Computed values

| Formula | Space group | Method | Remark | E_mix (ref. Ca₈N₄Se and Sr₈N₄Se, both F4̄3m) [meV/atom] |
|---|---|---|---|---|
| monoclinic Ca₃Sr₅N₄Se | Cm | DFT (PBEsol) | doubtful: the cell and its end members may not have kept one structure | -17.61 |
| rhombohedral Ca₂Sr₆N₄Se | R3m | hybrid DFT (HSE06) | - | 0.735 |